First-principles data

Li3Lu2ScPt3Si3 (Imm2) | PET-OMAD-S (machine-learned potential) | heat of formation: -0.86 eV per atom
CGaNW (P3m1) | PBEsol | heat of formation: 0.13 eV per atom
LaPbSOCl (Pm) | HSE06 | heat of formation: -2.01 eV per atom
Hg3ZnSTe3 (R3m) | r²SCAN | heat of formation: -0.29 eV per atom